Computed values

- bare TiO2 anatase (101) surface, surface Ti atom (bonded to 5 O and H; 0.8 Å below the adsorbate-free surface's top heavy atom) beside intact adsorbed SiH3(NiPr2), areal coverage of 0.86 per square nanometer: r²SCAN on r²SCAN+rVV10 geometries Bader effective charge of titanium in the ground state 2.26 e
- bare (001) surface of C54-TiSi2, Ti atom (bonded to 4 Br, and to 2 Si and 2 Ti of the surface) of intact adsorbed TiBr4, areal coverage of 0.64 per square nanometer: r²SCAN on r²SCAN+rVV10 geometries (remark: the thin slab distorts; the surface is metastable, as it has a lower form; partly dissociated, with a bond stretched by over 18%) Bader effective charge of titanium in the ground state 1.38 e, Bader atomic charge q(Ti) in the core-hole final state, hole charge counted 1.01 e, number of electrons gained by the adsorbate on core-hole formation from Bader analysis, which overestimates the charge transfer 1.26